Within transition-state theory on r2SCAN+rVV10, the reaction [C5H14NSi]* + HfI4 → I* + [C5H14NSi]HfI3* at a full inhibitor layer of (dimethylamino)trimethylsilane (bound by SiMe3(NMe2) → SiC5H14N* + ½ H2; 1.9 per nm²) on clean Ru(0001) (surface cell area 1.57 nm², p = 10 Pa) (remark: not checked against measurements; an unconfirmed saddle; with estimated vibrations) is found to have a log₁₀ of the Arrhenius prefactor for the surface reaction starting from the adsorbed state, in s⁻¹, at 250 °C of 13.0 and a log k (base 10, k in s⁻¹) for the surface reaction from the adsorbed state at 250 °C of 8.6. Within transition-state theory on r2SCAN+rVV10, the reaction O-H* + WF6 → O-WF5* + HF at a full inhibitor layer of (dimethylamino)trimethylsilane (bound by SiMe3(NMe2) + H* → SiC3H9* + C2H7N; 2.8 per nm²) on amorphous SiO2 with 4.1 OH per nm² (1.45 nm² cell, gas at 10 Pa) (remark: not checked against measurements; one patch of a glass that a learned potential made; the slab has a lower form; with estimated vibrations) is found to have a log₁₀ of the Arrhenius prefactor for the surface reaction starting from the adsorbed state, in s⁻¹, at 400 °C of 10.6 and a log k (base 10, k in s⁻¹) for the surface reaction from the adsorbed state at 400 °C of -2.2. Within transition-state theory on r2SCAN+rVV10, the reaction [C6H13S]* + HfCl4 → Cl* + [C6H13S]HfCl3 at a full inhibitor layer of hexanethiol (bound by HexSH → C6H13S* + ½ H2; 6.1 per nm²), less one molecule per cell, on clean W(110) (surface cell area 1.48 nm², p = 10 Pa) (remark: not checked against measurements; from a constrained structure, not a true saddle; the reference layer relaxed to a lower form; the top may be a constrained point on the way into the layer; with estimated vibrations) is found to have a log₁₀ of the Arrhenius prefactor for the surface reaction starting from the adsorbed state, in s⁻¹, at 250 °C of 12.1 and a log k (base 10, k in s⁻¹) for the surface reaction from the adsorbed state at 250 °C of -6.6.